First-principles data

HSE06 predicts that ZrGeO4 (I41/a) has a calculated band-gap energy of 5.81 eV.